First-principles data

SiO2 (amorphous, Si-CH3 coverage 4.1 nm⁻²), etch step (*O)2Si(CH3)2 + HF(g) → (*O)SiF(CH3)2 + *OH (HF breaking the Si-O back bond), cleavage of the 1.65 Å bond of the Si initially coordinated by O at 1.64 and 1.65 Å and C at 1.84 and 1.85 Å, cell area 1.45 nm² by HSE06-D3(BJ)//r2SCAN+rVV10 (remark: may include the release of crowding strain; one patch of a glass that a learned potential made; one site of one small amorphous model) → calculated gap of the thin slab with its surface states (with the products adsorbed) 7.13 eV
Si(100)-(2×1):H with one H per dimer atom, etch step (*Si)2(*SiH)SiF + HF(g) + H2O(g) → (*Si)2SiF2 + *SiH2 + H2O(g) (HF breaking the Si-Si dimer bond, with H2O as the proton's relay; biaxially strained by +2%), A_cell = 1.23 nm² by HSE06-D3(BJ)//r2SCAN+rVV10 (remark: its k-points omit Γ, so the gap may be too wide; the saddle covers only part of the step) → calculated gap of the thin slab with its surface states (at the transition state) 1.81 eV
a-Si3N4 with 4.3 NH2/nm² and 4.3 NH/nm², etch step (*N)2SiF2 + HCl(g) → (*N)SiClF2 + *NH (HCl breaking the Si-N back bond; once the site has reacted with 1 HF; the site also has a dative bond to *NH), at the Si that starts bonded to F at 1.64, F at 1.68, N at 1.86, N at 1.96 and N at 1.97 Å, whose 1.86 Å bond breaks, 1.16 nm² cell by HSE06-D3(BJ)//r2SCAN+rVV10 (remark: its edge-sharing tetrahedra may be unusually reactive; one patch of a glass that a learned potential made; one site of one small amorphous model; other bonds change too; the surface is metastable, as it has a lower form) → calculated gap of the thin slab with its surface states (with the products adsorbed) 4.83 eV